Calculated properties

Within rev-vdW-DF2, the reaction cyclo[CH2CH2CHCHCH2CHCHCH]* → cyclo[CH2CHCHCHCH2CHCHCH]* + H* on Si-terminated PtSi(011) (axes b < a < c) (remark: not checked against measurements; the surface itself rearranges) is found to have a reaction energy (each species adsorbed separately) of -0.27 eV.
Within PBEsol + Kubo-Greenwood, randomly placed V vacancies in V3Si (Pm-3n) (6.2 per 100 lattice sites, or 8% of the V sites, atoms at rest, averaged over directions) (remark: not checked against measurements) is found to have a residual resistivity of 106 μΩ cm and a residual resistivity per defect concentration of 17 μΩ cm per % of sites.
Within r²SCAN, P21/c Hf₀.₂₅Zr₀.₇₅O₂ with 3.12% of the cations replaced by Ca, charge-balanced by O vacancies at 1.56% site concentration (zero pressure, one Zr₂₄Hf₇CaO₆₃ SQS) (remark: not checked against measurements) is found to have a shortest edge of the pseudocubic cell of 5.156 Å, a middle edge of the pseudocubic cell of 5.218 Å and a longest edge of the pseudocubic cell of 5.332 Å.
Within r2SCAN-D4//rev-vdW-DF2, 1/2 Ta₂Cl₁₀(s) → TaCl₅(g) (molecular solid, C2/m, 3 f.u. per primitive cell) (remark: the same calculation in rev-vdW-DF2 missed its lab check on differences between like compounds) is found to have a static sublimation energy (no vibrations) of 72.1 kJ/mol and a sublimation enthalpy at 298 K of 67.2 kJ/mol.
Within B2GP-PLYP-D3(BJ)//ωB97X-D3(BJ), the gas-phase ion-pair formation e⁻ + SnMe3Ph → SnMe3⁺ + Ph⁻ + e⁻ (remark: not checked against measurements) is found to have a thermochemical threshold energy at 0 K of 8.73 eV.
Br₂ adsorbed on the fluorinated m-HfO₂(1̄11) surface with a surface F density of 18.3 nm⁻² (intact molecule, surface coverage 0.76 nm^-2) was studied in HSE06-D3//r2SCAN+rVV10 (remark: not checked against measurements; the surface is metastable, as it has a lower form), where its adsorption energy (negative if bound) equals -0.49 eV.
Within HSE06-D3(BJ)//r2SCAN+rVV10, the ligand transfer F* + Si(CH3)4 → CH3* + SiF(CH3)3, which hands CH3 to the added Hf atom (originally bonded to 6 F) on HfF₄(100) plus one HfF₄ unit (simulation cell with a 1.52 nm² cross-section parallel to the surface) (remark: r2SCAN+rVV10 missed its lab check on barriers) is found to have an activation barrier (from the adsorbed state) of 1.58 eV, a transition-state energy (relative to the separated reactants) of 1.09 eV, a reverse barrier (from the adsorbed products) of 1.35 eV and an overall barrier (largest rise from any state to a later one, desorption included) of 1.58 eV.
gaseous MoMe5 (name: pentamethylmolybdenum) was studied in CCSD(T)//ωB97X-D3(BJ) (remark: not checked against measurements), where its vertical ionization energy equals 7.11 eV, its adiabatic ionization energy (the cation is rearranged) equals 6.70 eV, its adiabatic electron affinity equals 1.19 eV and its anion vertical detachment energy equals 2.31 eV.
O diffusion toward the bulk at the Si-terminated TaSi₂(101̄2) surface (from the most stable adsorbed state of O to its most stable absorbed state at depth ≤ 2.15 Å, at 1.0 atoms/nm²) was studied in r2SCAN+rVV10 + harmonic transition-state theory on rescaled rev-vdW-DF2 geometries and vibrations (remark: not checked against measurements; a lower route may have been missed), where its log10 of the rate constant in s⁻¹ (200 °C) equals -22.8, its log10 of the rate constant in s⁻¹ (300 °C) equals -16.6 and its log10 of the rate constant in s⁻¹ (400 °C) equals -12.2.
The etch step (*C)2SiF2 + HF(g) + H2O(g) → (*C)SiF3 + *CH + H2O(g) (HF breaking the Si-C back bond, with H2O as the proton's relay; once the site has reacted with 1 HF) on 4H-SiC(0001) slab whose top-layer Si atoms are each capped with a single H (computational cell spanning 0.98 nm² in the surface plane) was studied in RPBE//r2SCAN+rVV10 (remark: r2SCAN+rVV10 missed its lab check on barriers; on the hexagonally stacked one of this polytype's two terraces), where its activation barrier (from the adsorbed state) equals 3.02 eV and its transition-state energy (relative to the separated reactants) equals 2.69 eV.
Within harmonic transition-state theory on optB88-vdW//rev-vdW-DF2, the conversion of adsorbed MoO₂I₂ and adsorbed boron into adsorbed MoO₂I and adsorbed BI on Mo(321) (remark: the same calculation in rev-vdW-DF2 missed its lab check on barriers; only an estimate, as no saddle converged) is found to have a log10 of the forward rate constant in s⁻¹ (200 °C, per site at unit coverages) of -0.7, a log10 of the forward rate constant in s⁻¹ (300 °C, per site at unit coverages) of 1.8 and a log10 of the forward rate constant in s⁻¹ (400 °C, per site at unit coverages) of 3.5.
N_O in amorphous In-Ga-Zn-O (In:Ga:Zn = 2:2:1) (average over 4 sites with 1 In and 2 Ga in the first shell of the replaced oxygen) was studied in HSE (remark: a learned potential made the glass; not checked against measurements, and a related check on crystals missed; a single hole may be bound too weakly), where its transition level below conduction band (+1/0) equals 1.13 eV, its transition level below conduction band (0/-1) equals 0.73 eV, its transition level above valence band (+1/0) equals 1.35 eV and its transition level above valence band (0/-1) equals 1.75 eV.
Within r2SCAN+rVV10, the band of the antisymmetric C-H stretch of CH3 bonded to C (6 modes per cell) at the reacting site after the step Ge-H* + Hf(NEtMe)4 → Ge-Hf(NEtMe)3* + HNEtMe on Ge(100)-(2×1)-H phase with all dimers doubly occupied as H–Ge–Ge–H (cell covering 1.3 square nanometres) (remark: the product may have lower forms) is found to have a harmonic wavenumber of the band's lowest mode of 3090 cm-1, a harmonic wavenumber of the band's highest mode of 3109 cm-1, a harmonic wavenumber (as seen by a field normal to the surface) of 3101 cm-1 and a harmonic wavenumber (as seen by a field parallel to the surface) of 3095 cm-1.
Within transition-state theory on HSE06-D3(BJ)//r2SCAN+rVV10, the reaction N-H* + Ru(C6H6)(chd) → N-Ru(C6H6)(chd·H)* (Ru(C6H6)(chd) = (benzene)(1,3-cyclohexadiene)ruthenium) at a full inhibitor layer of acetylacetone (enol) (bound by Hacac + NH2* → C5H7O2* + NH3; 3.4 per nm²), less one molecule per cell, on non-crystalline Si₃N₄ with 4.3 surface NH₂ and 4.3 surface NH per square nanometer (surface cell area 1.16 nm², p = 10 Pa) (remark: not checked against measurements; a spectator ligand has slipped on or left its metal; an unconfirmed saddle; its edge-sharing tetrahedra may be unusually reactive; one patch of a glass that a learned potential made; the product can fall back, so it assumes a further step that takes 1 s; the slab has a lower form; with estimated vibrations) is found to have a log10 of the net rate per site in s⁻¹, ignoring competing reactions (150 °C) of -33.1, a log10 of the net rate per site in s⁻¹, ignoring competing reactions (250 °C) of -29.7 and a log10 of the net rate per site in s⁻¹, ignoring competing reactions (350 °C) of -27.4.
Within r2SCAN+rVV10, the etch step (*Si)2(*SiH)CH + H2O2(g) → (*Si)2CH(OH) + *SiH(OH) (H2O2 breaking the C-Si dimer bond; C in place of the reacting Si atom) on Si(100)-(2×1) slab fully H-capped at the dimers, one H per dimer atom (simulation cell with a 1.18 nm² cross-section parallel to the surface) (remark: not checked against measurements) is found to have a reaction energy (from the separated reactants to the product) of -4.03 eV.
PF3 adsorbed on Co/Si-terminated CoSi(100) was studied in rev-vdW-DF2 (remark: this method missed its lab check on binding energies), where its harmonic free energy of adsorption at 10 Pa (200 °C) equals -0.57 eV, its harmonic free energy of adsorption at 10 Pa (300 °C) equals -0.32 eV and its harmonic free energy of adsorption at 10 Pa (400 °C) equals -0.08 eV.
Ru(C₆H₆)(C₄H₆)⁺ → Ru(C₄H₆)⁺ + C₆H₆ (gas phase) (ligand: butadiene) was studied in ωB97M-V//ωB97X-D3(BJ) (remark: not checked against measurements), where its dissociation energy at 0 K equals 3.00 eV.
4H-SiC (space group P6₃mc) in which In replaces 2.08% of the Si atoms (1.0×10²¹ cm⁻³) (periodic neutral impurity centers of 3m symmetry, hexagonal site with a first shell of 4 C, pristine r2SCAN lattice vectors, non-SOC calculation) was studied in LAK on r2SCAN geometries (remark: not checked against measurements; another form is close in energy, and other methods may prefer it), where its magnetic moment per dopant equals 0.23 μB, its magnetic moment on In equals 0.01 μB and its magnetic moment on In's neighbors equals 0.06 μB.
Within LAK on r2SCAN geometries, an O atom (bonded to 2 Ga and 1 Zn; 3.69 Å from the defect) at an O vacancy holding one H (charge +1; as H on metal; the missing O was bonded to 3 In and 1 Zn; nearest metals In at 2.1 Å, In at 2.3 Å, In at 2.4 Å, Zn at 2.4 Å and Zn at 3.0 Å) in amorphous-phase InGaZnO₄ (remark: such values missed their lab check; a learned potential made the glass) is found to have a quadrupole coupling C_Q of ¹⁷O of 3.63 MHz.
a missing O atom near the interface of noncrystalline Al₂O₃ with the β-Ga₂O₃(2̄01) surface (site in the amorphous Al₂O₃ film, 4.4 Å off interface 2, CN = 3 (Al)) was studied in HSE (remark: one site in one model; a nearby site is lower; a lower state of another sort isn't counted; a lower structure may be missing; this method missed its lab check), where its effective correlation energy U (charge +1) equals 0.54 eV.
Within ωB97X-D3(BJ), gaseous Ta(NtBu)(OH)2⁻ (singlet, anion of: (tert-butylimido)dihydroxotantalum) is found to have a Hirshfeld charge on the Ta atom of 0.12 e, a Hirshfeld charge on the tert-butylimido ligand of -0.58 e and a Hirshfeld charge on each hydroxo ligand of -0.27 e.
Interstitially incorporated helium at the (101̄0)-plane IDB* between inversion domains in ZnO (P6₃mc) (q = 0) was studied in PBEsol on r2SCAN geometries (remark: not checked against measurements), where its segregation energy (on the lowest site in the fault, negative if bound) equals -0.273 eV.
Within ωB97M-V/SMD//B3LYP-D4, the H₃PO₄-aided Si-O hydrolysis step in aqueous etching of Al silicate (cluster model Si(OH)₃-OAl(OH)₂(H₂O)) (3 extra explicit H2O, [etchant] = 1 M, associative pathway) (remark: this method missed its lab check; includes the metal's uptake of water; the metal may hold too few waters; forms with a further bridge, which can be much lower, were left out) is found to have a Gibbs energy of the reactant complex relative to the separated reactants (25 °C) of -16.5 kJ/mol, a Gibbs energy of the first transition state relative to the separated reactants (Si-O forms, 25 °C) of 44.4 kJ/mol, a Gibbs energy of the first intermediate relative to the separated reactants (adduct, 25 °C) of 43.9 kJ/mol, a Gibbs energy of the second intermediate relative to the separated reactants (adduct, 25 °C) of 50.6 kJ/mol, a Gibbs energy of the third transition state relative to the separated reactants (H transfer, 25 °C) of 54.7 kJ/mol and a Gibbs energy of the third intermediate relative to the separated reactants (adduct, 25 °C) of 54.3 kJ/mol.
A gallium vacancy neighboring a magnesium-for-gallium substitution in GaN (in the lowest-energy configuration along its migration path) was studied in GGA-PBEsol (remark: the pair may not be bound; a rival form or path lies close; not checked against measurements), where its lowest principal value of the elastic dipole (positive if it expands the crystal) (charge -4, Fermi level at the valence band top) equals 6.9 eV, its middle principal value of the elastic dipole (positive if it expands the crystal) (charge -4, Fermi level at the valence band top) equals 7.2 eV and its highest principal value of the elastic dipole (positive if it expands the crystal) (charge -4, Fermi level at the valence band top) equals 15.7 eV.
Within a collision-limit estimate on ωB97M-V//PBE0-D3(BJ), the gas-phase reaction SbMe2(hmds) → SbMe2 + hmds (hmds: bis(trimethylsilyl)amido) (remark: not checked against measurements) is found to have a log10 of an upper bound on the high-pressure rate constant in s⁻¹ (200 °C) of -10.6, a log10 of an upper bound on the high-pressure rate constant in s⁻¹ (300 °C) of -5.2 and a log10 of an upper bound on the high-pressure rate constant in s⁻¹ (400 °C) of -1.4.
Within r2SCAN+rVV10 with HSE06 band edges, a fluorine-for-sulfur substitution in 3R-MoS₂ (R3m) (Wyckoff 3a site with 3 Mo neighbours, mean distance 2.40 Å, chemical potentials set to the elemental phases) (remark: not checked against measurements) is found to have a formation energy with Fermi level in mid gap of -0.58 eV and a most stable charge with Fermi level in mid gap of 0.00 e.
2,2,6,6-tetramethyl-3,5-heptanedione (enol) adsorbed on amorphous SiO2 with 4.1 F per nm² (intact molecule, surface coverage 0.69 nm^-2) was studied in ωB97M-V//r2SCAN+rVV10 (remark: not checked against measurements; one small patch, and a learned potential made the glass; the surface is metastable, as it has a lower form), where its adsorption energy (negative if bound) equals -0.86 eV.
Within CCSD(T)//ωB97X-D3(BJ), dissociative ionization of gaseous HfCl₃(NH₃) by electron impact to give HfCl₃ + NH₃⁺ + 2 e⁻ (remark: not checked against measurements) is found to have a thermochemical threshold energy at 0 K of 11.13 eV.
Within PBEsol on r2SCAN+rVV10 geometries, perovskite BaZrO3 ((110) film at -2% biaxial strain, space group Imma, pseudocubic axes a ≤ b) (remark: this method missed its lab check) is found to have an optical permittivity along a of 4.96, an optical permittivity along b of 4.96 and an optical permittivity along c of 4.95.
A Cl atom (bonded to Al and 2 Ru of the surface) of reacted SiH3Cl (split into SiH (on Ru), 2 × H (on Ru) and Cl (on Al and Ru)) on clean RuAl(110) (surface coverage 1.00 nm⁻²) was studied in PBEsol ΔSCF on r2SCAN+rVV10 geometries (remark: not checked against measurements; other products may be lower), where its core-level Cl 2p3/2 binding-energy shift (relative to Cl bonded to Si in gaseous SiH3Cl, after adding the adsorbate-free surface's work function) equals -2.50 eV.
The reaction TiCl2* + 2 F* → Ti vacancy + TiF2Cl2(g) at a top Ti atom (originally bonded to 4 O and 2 F) on fluorinated anatase TiO₂(101) carrying 10.3 F/nm² (simulation cell with a 1.16 nm² cross-section parallel to the surface) was studied in rev-vdW-DF2//r2SCAN+rVV10 (remark: not checked against measurements; a state may be metastable), where its desorption energy of the etch product equals 2.81 eV.
the gas-phase ligand exchange TiF4 + BCl3 → TiClF3 + BCl2F was studied in PW6B95-D3(BJ)//ωB97X-D3(BJ) (remark: not checked against measurements; part of the path wasn't followed, so the barrier may be higher), where its transition-state enthalpy at 298 K (relative to the separated reactants, singlet path) equals 17.6 kJ/mol.